When GaAlO3 in #161 is calculated with DFT-PBEsol, the lowest optical phonon at the zone centre (negative if imaginary) is 189.1 cm⁻¹, the mean lattice thermal conductivity at 300 K is 16.44 W/(m K), the lattice thermal conductivity across the c axis at 300 K is 15.48 W/(m K), the lattice thermal conductivity along the c axis at 300 K is 18.37 W/(m K) and the mean lattice thermal conductivity at 300 K with a single isotope of each element is 16.57 W/(m K). We ran Stillinger-Weber (force field) on CdHg2Zn2Te5 in Imm2 and found that its lowest optical phonon at the zone centre (negative if imaginary) is 33.36 cm⁻¹. When SbGaF6 in R-3 is calculated with hybrid DFT (HSE06), the lowest optical phonon at the zone centre (negative if imaginary) is 67.15 cm⁻¹. We ran PET-OMat-S (machine-learned potential) on Ti2RuSi2 in #71 ((001) plane strained biaxially by +1.6%) and found that its lowest optical phonon at the zone centre (negative if imaginary) is 133.0 cm⁻¹. We ran DFT-PBEsol on BaCaPH in P63mc and found that its lowest optical phonon at the zone centre (negative if imaginary) is 60.58 cm⁻¹, its mean electronic relative permittivity is 6.375, its long-wavelength refractive index (mean over directions) is 2.525 and its birefringence (extraordinary less ordinary index) is 0.073. We ran hybrid DFT (HSE06) on L21 MnCo2Ge ((001) plane strained biaxially by -3%) and found that its lowest optical phonon at the zone centre (negative if imaginary) is 213.3 cm⁻¹. When AlPSiS in #156 is calculated with HSE06+D3, the lowest optical phonon at the zone centre (negative if imaginary) is 97.60 cm⁻¹. When Sn7C in P-43m (+1.5% shear strain between [001] and [110]) is calculated with DFT-PBEsol, the lowest optical phonon at the zone centre (negative if imaginary) is 35.35 cm⁻¹. We ran PET-OMat-S (machine-learned potential) on Hf2N2Se in P63/mmc and found that its lowest optical phonon at the zone centre (negative if imaginary) is 52.13 cm⁻¹, its mean lattice thermal conductivity at 300 K is 16.73 W/(m K), its lattice thermal conductivity across the c axis at 300 K is 20.89 W/(m K), its lattice thermal conductivity along the c axis at 300 K is 8.399 W/(m K) and its mean lattice thermal conductivity at 300 K with a single isotope of each element is 18.14 W/(m K). We ran DFT-PBEsol on HfWTi2Si4 in #25 and found that its lowest optical phonon at the zone centre (negative if imaginary) is 69.11 cm⁻¹. We ran B3LYP on NaVI3 in P63/mmc (remark: not the ground state) and found that its lowest optical phonon at the zone centre (negative if imaginary) is -84.58 cm⁻¹. When CdTl4Sb4Te in #160 (keeping the CdTl4Sb4Se lattice) is calculated with DFT-PBEsol, the lowest optical phonon at the zone centre (negative if imaginary) is 16.48 cm⁻¹. We ran DFT (r2SCAN) on SrAuSn2Si in I4mm and found that its lowest optical phonon at the zone centre (negative if imaginary) is 64.44 cm⁻¹. When monoclinic silver carbonate (external pressure of 10 GPa) is calculated with hybrid DFT (HSE06), the lowest optical phonon at the zone centre (negative if imaginary) is 26.69 cm⁻¹. When Mg2Zr2Cd in #139 is calculated with MACE-MPA-0 (machine-learned potential), the lowest optical phonon at the zone centre (negative if imaginary) is 84.86 cm⁻¹. We ran DFT-PBEsol on Ti3Mo5 in #229 and found that its lowest optical phonon at the zone centre (negative if imaginary) is 164.5 cm⁻¹, its electron-phonon coupling constant λ is 0.952 and its electrons' mean free path at 300 K is 3.376 nm.